Simulation summary

[r²SCAN+rVV10 on rev-vdW-DF2 geometries] pristine (111) facet of Rh, ordered monolayer of the phosphonic acid C12H27O3P (R-PO(OH)2 → RPO3H* + ½ H2, R = dodecyl), 4.02 molecules per nm², 1 per cell (remark: not checked against measurements): reaction energy per molecule relative to the uncoated surface and gas-phase molecules (negative = favorable) = -2.70 eV, work function of the surface without the monolayer = 5.25 eV
[ωB97X-D3(BJ)] the transition state of the gas-phase ligand exchange SiH2Cl2 + AlCl3 → SiHCl3 + AlHCl2, singlet path: breaking silicon–hydrogen bond distance = 1.95 Å, order of the breaking silicon-hydrogen bond from Mayer analysis = 0.29, breaking aluminum–chlorine bond distance = 2.32 Å, order of the breaking aluminum-chlorine bond from Mayer analysis = 0.56, length of the developing silicon–chlorine bond = 2.17 Å, Mayer bond order of the forming Si-Cl bond = 0.84